First-principles data

Ag₆AuSb (space group P4/mmm) by r2SCAN -> mean Bader charge (Ag) 0.06 e, mean Bader charge (Au) -0.37 e, mean Bader charge (Sb) 0.03 e
RuRh5Pd2 (space group I4/mmm) by r2SCAN -> mean Bader charge (Ru) 0.27 e, mean Bader charge (Rh) -0.02 e, mean Bader charge (Pd) -0.09 e
Cl₂CuF₂Rb₂ (space group I4/mmm) by r2SCAN+U -> mean Bader charge (Rb) 0.87 e, mean Bader charge (Cu) 1.24 e, mean Bader charge (Cl) -0.68 e, mean Bader charge (F) -0.81 e
Rb₂SbTl (space group P2₁/m) by r2SCAN+rVV10 -> mean Bader charge (Rb) 0.72 e, mean Bader charge (Tl) -0.26 e, mean Bader charge (Sb) -1.18 e
BrCuI₃In (space group P1) by r2SCAN+rVV10 -> mean Bader charge (Cu) 0.43 e, mean Bader charge (In) 1.19 e, mean Bader charge (I) -0.37 e, mean Bader charge (Br) -0.52 e
B₂Fe₅Sc₂Zn (space group P4/mbm) by r2SCAN -> mean Bader charge (Sc) 1.49 e, mean Bader charge (Fe) -0.15 e, mean Bader charge (Zn) -0.31 e, mean Bader charge (B) -0.96 e
Cu5Au2Ga (space group I4/mmm) by r2SCAN -> mean Bader charge (Cu) 0.12 e, mean Bader charge (Au) -0.44 e, mean Bader charge (Ga) 0.30 e
O₆Ra₂SrU (space group P2₁/c) by r2SCAN -> mean Bader charge (Ra) 1.62 e, mean Bader charge (Sr) 1.60 e, mean Bader charge (U) 2.92 e, mean Bader charge (O) -1.29 e
Ga₃Zn₇ (space group P1̄) by r2SCAN -> mean Bader charge (Zn) 0.03 e, mean Bader charge (Ga) -0.06 e
Cl₄Cu₂KLi (space group I222) by r2SCAN+rVV10 -> mean Bader charge (K) 0.86 e, mean Bader charge (Li) 0.90 e, mean Bader charge (Cu) 0.56 e, mean Bader charge (Cl) -0.72 e
Mg2Co3CrS8 (space group R-3m) by r2SCAN -> mean Bader charge (Mg) 1.66 e, mean Bader charge (Co) 0.86 e, mean Bader charge (Cr) 1.41 e, mean Bader charge (S) -0.91 e
Ca4Ag5Au2 (space group P2/m) by r2SCAN -> mean Bader charge (Ca) 1.41 e, mean Bader charge (Ag) -0.66 e, mean Bader charge (Au) -1.16 e
La2AgGa7 (space group P-4m2) by r2SCAN -> mean Bader charge (La) 1.48 e, mean Bader charge (Ag) -0.60 e, mean Bader charge (Ga) -0.34 e
Pd3Ag2Al (space group Cmmm) by r2SCAN -> mean Bader charge (Pd) -0.66 e, mean Bader charge (Ag) 0.05 e, mean Bader charge (Al) 1.88 e
FeHfTa (space group I4mm) by r2SCAN -> mean Bader charge (Hf) 1.02 e, mean Bader charge (Ta) 0.00 e, mean Bader charge (Fe) -1.02 e
F₆NaTl₂Tm (space group C2/m) by r2SCAN -> mean Bader charge (Na) 0.90 e, mean Bader charge (Tl) 0.87 e, mean Bader charge (Tm) 2.32 e, mean Bader charge (F) -0.83 e